Calculated properties

r2SCAN meta-GGA predicts that SrCuF6 (R-3m, rhombohedral) has a resistivity times mean free path along worst axis of 49.5 ×10⁻¹⁶ Ω m² and a spin polarisation of current of 100 %.

r2SCAN meta-GGA gives SrGa2Al3 (C2/m, monoclinic) a resistivity times mean free path along worst axis of 64.4 ×10⁻¹⁶ Ω m².